According to MACE-MPA-0 (machine-learned potential), KLaTi2O6 in Amm2 (initial space group Cm) has a structural energy difference relative to the Amm2 form of 0.00 meV/atom.
At the r²SCAN-L level, tungsten diarsenide (WAs2) in Cmc2_1 shows a DOS within ~0.2 eV of EF of 0.198 states/eV per atom.
According to PET-OMat-S (machine-learned potential), ScAl5As5Se in P1 has a volume per atom of 19 Å³ per atom.
According to OFR2, Ag3TeSe4 in Cmmm (+1% uniaxial strain along [001]) (remark: doubtful) has a DOS within ~0.4 eV of EF of 0.470 states/eV per atom.